r2SCAN on HSE06 geometries run on cubic yttrium oxide (#206), substitutional fluorine on the oxygen site complexed with substitutional calcium on the yttrium site, charge +1, spin 1/2, on the Y site with 6 O at a mean 2.28 Å, about C1 symmetry finished: total net spin on calcium atoms = 0.00 electrons, total net spin on fluorine atoms = 0.00 electrons, total net spin on oxygen atoms = 1.03 electrons, total net spin on yttrium atoms = -0.03 electrons